Simulation summary

formula & symmetry & system & method & result \\
\hline
cubic AuGa$_2$ & Fm-3m & (111) face, film 3.5 angstroms in thickness & r2SCAN+rVV10 & density of states within about 0.2 eV of the Fermi level 0.355 states/eV per atom \\
trigonal SrRuAlO$_6$ & P312 & - & DFT-LDA & density of states within about 0.2 eV of the Fermi level 0.529 states/eV per atom; spin polarisation near the Fermi level 11.36 %; largest spin moment on one atom 0.258 μB \\